Calculated properties

Calculations on a defect pair of a fluorine-on-oxygen substitution and an yttrium-on-aluminum substitution in corundum (Al2O3) (charge -1, atom: Al with 1 F at 1.72 Å and 5 O at 1.85 to 1.97 Å, 1.7 Å from the defect) with r2SCAN yield a ground-state partial charge on aluminum from Bader analysis of 2.50 e and a Bader charge difference Δq of Al (defective minus pristine crystal) of -0.01 e.
With r2SCAN on r2SCAN+rVV10 geometries, we obtain for a surface Al atom (bonded to 3 N, and to Cl of the adsorbate; 1.9 Å below the adsorbate-free surface's top heavy atom) beside reacted SiH2Cl2 (split into ClH2Si (on Al and F) and Cl (on Al)) on AlN(0001), with three F for every four top Al atoms (coverage 1.00 per nm²) (remark: the slab has an unscreened polarization field; other products may be lower) a Bader effective charge of aluminum in the ground state of 2.39 e and a QTAIM charge of Al in the presence of the core hole, including the hole's charge of 2.61 e.